Simulation summary

| Compound | System | Method | Remark | Stable charge across the gap of Si0.75Ge0.25 [e] |
|---|---|---|---|---|
| O_i near the SiO2/Si0.75Ge0.25(001) interface, Si0.75Ge0.25 strained to Si | 7.0 Å into the Si0.75Ge0.25 from interface 2, bonded to 2 Si at charge 0 | r2SCAN | one site in one model; shallow levels aren't counted | 0.00 |